Simulation summary

r²SCAN with semicore states gives a Ga atom (bonded to 4 O at 1.82 to 1.87 Å) in amorphous phase of In-Ga-Zn-O with 3:1:1 cation stoichiometry (non-defective cell, melt-quench realization 3) (remark: such values missed their lab check; a learned potential made the glass) a quadrupole interaction constant C_Q of the ⁷¹Ga nucleus of -12.9 MHz.
LAK on r²SCAN geometries predicts that a Ga atom (bonded to 5 O; 3.74 Å from the defect) at an O vacancy (charge 0; the missing O was bonded to 2 In and 1 Ga; nearest metals Ga at 1.2 Å, In at 1.8 Å, In at 2.6 Å, Ga at 3.3 Å and Zn at 3.6 Å) in low-density amorphous InGaZnO₄ (5.53 g/cm³) (remark: such values missed their lab check; a learned potential made the glass; the sign means little, as η is near 1) has a quadrupole interaction constant C_Q of the ⁷¹Ga nucleus of 7.4 MHz.
HSE06 on r²SCAN geometries gives a Ga atom (bonded to 4 O at 1.83 to 1.90 Å) (the lower in coupling of 2 such) in amorphous phase of In-Ga-Zn-O with 1:3:2 cation stoichiometry (non-defective cell, melt-quench realization 1) (remark: such values missed their lab check; a learned potential made the glass) a quadrupole interaction constant C_Q of the ⁷¹Ga nucleus of -23.0 MHz.
r2SCAN gives a Ga atom (neighbours O at 1.83, 1.83, 1.85 and 1.89 Å; nearest metal Ga at 3.06 Å; 2.13 Å from the defect) at an O vacancy (charge +2; the missing O was bonded to 3 In and 1 Ga; nearest metals In at 2.1 Å, Ga at 2.1 Å, In at 2.4 Å, In at 2.7 Å and Ga at 3.1 Å) in amorphous ternary oxide containing indium and gallium in a mole ratio of 2 to 1 (remark: such values missed their lab check; a learned potential made the glass; the sign means little, as η is near 1) a quadrupole interaction constant C_Q of the ⁷¹Ga nucleus of -9.0 MHz and an electric-field-gradient (EFG) asymmetry η of 0.97.
HSE06 on r²SCAN geometries predicts that a Ga atom (bonded to 4 O at 1.81 to 1.85 Å) in amorphous phase of In-Ga-Zn-O with 3:1:2 cation stoichiometry (non-defective cell, melt-quench realization 1) (remark: such values missed their lab check; a learned potential made the glass) has a quadrupole interaction constant C_Q of the ⁷¹Ga nucleus of 20.9 MHz.
HSE06 on r²SCAN geometries predicts that a Ga atom (bonded to 5 O; 3.79 Å from the defect) at an O vacancy holding two H (charge +2; as one H on metal and a hydroxyl; the missing O was bonded to 4 Ga; nearest metals Ga at 1.8 Å, Ga at 2.1 Å, Ga at 2.2 Å, Ga at 2.4 Å and Ga at 3.3 Å) in a-Ga₂O₃ (remark: such values missed their lab check; a learned potential made the glass) has a quadrupole interaction constant C_Q of the ⁷¹Ga nucleus of 16.8 MHz.
LAK on r²SCAN geometries predicts that a Ga atom (neighbours O at 1.89, 1.95, 2.04 and 2.04 Å; H at 1.58 Å; nearest metal Ga at 2.89 Å; 1.58 Å from the defect) at interstitial H (charge -1; as H on metal; nearest metals Ga at 1.6 Å, In at 2.7 Å, Zn at 2.8 Å, In at 3.1 Å and Ga at 3.5 Å) in amorphous phase of In-Ga-Zn-O with 2:2:1 cation stoichiometry (remark: such values missed their lab check; a learned potential made the glass; usually not the lowest form at this charge; includes a lasting rearrangement of the glass) has a quadrupole interaction constant C_Q of the ⁷¹Ga nucleus of -29.2 MHz and an electric-field-gradient (EFG) asymmetry η of 0.15.
LAK on r²SCAN geometries gives a Ga atom (neighbours O at 1.84, 1.85 and 1.92 Å; H at 1.58 Å; nearest metal Zn at 3.00 Å; 1.58 Å from the defect) at interstitial H (charge -1; as H on metal; nearest metals Ga at 1.6 Å, Zn at 2.1 Å, Ga at 2.7 Å, Ga at 3.1 Å and Ga at 3.2 Å) in amorphous phase of In-Ga-Zn-O with 1:2:1 cation stoichiometry (remark: such values missed their lab check; a learned potential made the glass; usually not the lowest form at this charge; includes a lasting rearrangement of the glass) a quadrupole interaction constant C_Q of the ⁷¹Ga nucleus of -23.0 MHz and an electric-field-gradient (EFG) asymmetry η of 0.82.
r2SCAN predicts that a Ga atom (bonded to 4 O at 1.82 to 1.87 Å) (the higher in coupling of 2 such) in amorphous ternary oxide containing gallium and zinc in a mole ratio of 2 to 1 (non-defective cell, melt-quench realization 1) (remark: such values missed their lab check; a learned potential made the glass) has a quadrupole interaction constant C_Q of the ⁷¹Ga nucleus of 17.2 MHz and an electric-field-gradient (EFG) asymmetry η of 0.76.
HSE06 on r²SCAN geometries gives a Ga atom (bonded to 4 O; 2.35 Å from the defect) at interstitial H (charge -1; as H on metal; nearest metals In at 1.8 Å, Ga at 2.4 Å, In at 2.6 Å, In at 3.2 Å and Zn at 3.4 Å) in amorphous phase of In-Ga-Zn-O with 2:1:1 cation stoichiometry (remark: such values missed their lab check; a learned potential made the glass; usually not the lowest form at this charge; includes a lasting rearrangement of the glass) a quadrupole interaction constant C_Q of the ⁷¹Ga nucleus of -14.7 MHz.
HSE06 on r²SCAN geometries gives a Ga atom (bonded to 4 O; 2.99 Å from the defect) at an O vacancy holding one H (charge +1; as H on metal; the missing O was bonded to 3 In and 1 Ga; nearest metals Ga at 1.8 Å, In at 2.3 Å, In at 2.4 Å, Ga at 3.2 Å and In at 3.3 Å) in amorphous ternary oxide containing indium and gallium in a mole ratio of 1 to 1 (remark: such values missed their lab check; a learned potential made the glass) a quadrupole interaction constant C_Q of the ⁷¹Ga nucleus of 10.4 MHz.
HSE06 on r²SCAN geometries predicts that a Ga atom (bonded to 4 O; 2.63 Å from the defect) at interstitial H (charge +1; as a hydroxyl; nearest metals In at 2.4 Å, In at 2.6 Å, Ga at 2.6 Å, Ga at 2.6 Å and Zn at 2.7 Å) in amorphous In-Ga-Zn oxide (In:Ga:Zn = 3:2:1) (remark: such values missed their lab check; a learned potential made the glass) has a quadrupole interaction constant C_Q of the ⁷¹Ga nucleus of -17.0 MHz.
LAK on r²SCAN geometries predicts that a Ga atom (bonded to 4 O; 3.47 Å from the defect) at an O vacancy (charge 0; the missing O was bonded to 2 In and 2 Zn; nearest metals Zn at 1.7 Å, In at 1.7 Å, In at 2.3 Å, Zn at 3.0 Å and Ga at 3.5 Å) in amorphous In-Ga-Zn oxide (In:Ga:Zn = 1:1:2) (remark: such values missed their lab check; a learned potential made the glass; the structure isn't a minimum in HSE06) has a quadrupole interaction constant C_Q of the ⁷¹Ga nucleus of 17.6 MHz.
HSE06 on r²SCAN geometries predicts that a Ga atom (bonded to 4 O at 1.81 to 1.93 Å) in amorphous ternary oxide containing gallium and zinc in a mole ratio of 1 to 5 (non-defective cell, melt-quench realization 2) (remark: such values missed their lab check; a learned potential made the glass) has a quadrupole interaction constant C_Q of the ⁷¹Ga nucleus of -16.1 MHz.
HSE06 on r²SCAN geometries predicts that a Ga atom (bonded to 4 O; 3.66 Å from the defect) at interstitial H (charge +1; as a hydroxyl; nearest metals Zn at 2.3 Å, In at 2.6 Å, In at 2.7 Å, In at 2.7 Å and Zn at 3.0 Å) in amorphous phase of In-Ga-Zn-O with 5:1:3 cation stoichiometry (remark: such values missed their lab check; a learned potential made the glass) has a quadrupole interaction constant C_Q of the ⁷¹Ga nucleus of 22.3 MHz.
LAK on r²SCAN geometries predicts that a Ga atom (bonded to 5 O; to 4 O without the defect; 3.45 Å from the defect) at interstitial H (charge -1; as a hydroxyl; nearest metals Zn at 2.5 Å, Zn at 2.6 Å, In at 2.7 Å, In at 2.9 Å and Zn at 2.9 Å) in amorphous phase of In-Ga-Zn-O with 2:1:3 cation stoichiometry (remark: such values missed their lab check; a learned potential made the glass; it may ionize in a larger cell; metals trap two of the electrons, and in HSE06 such forms are almost never as stable as charge +1) has a quadrupole interaction constant C_Q of the ⁷¹Ga nucleus of -19.0 MHz.